DFT results

| Crystal | Symmetry | System | Functional | Result |
|---|---|---|---|---|
| rhombohedral barium lanthanum niobium oxide (Ba$_2$LaNbO$_6$) | R$\bar{3}$, no. 148 | Ti on the Nb site, 1 in 4 | r²SCAN | lattice constant a 6.129 Å; lattice constant c 14.78 Å; mean distance from the doped site to its 6 nearest neighbours 1.982 Å; change in volume per atom -0.905 % |
| rhombohedral lithium ruthenium oxide (LiRuO$_3$) | R$\bar{3}$c, no. 167 | Mg on the Li site, 1 in 8 | r²SCAN | lattice constant a 5.089 Å; lattice constant c 12.98 Å; change in volume per atom 1.027 % |
| red lead (Pb$_3$O$_4$) | - | Zr on the Pb site (6-fold site), 1 in 12 | HSE | lattice constant a 8.943 Å; lattice constant c 6.567 Å; mean distance from the doped site to its 6 nearest neighbours 2.114 Å; change in volume per atom -0.688 % |
| orthorhombic barium silicide | - | Cl on the Si site (site 1 of 3), 3.12% Cl | HSE | lattice constant a 8.914 Å; lattice constant b 6.737 Å; lattice constant c 11.68 Å; mean distance from the doped site to its 3 nearest neighbours 3.135 Å; change in volume per atom 0.245 % |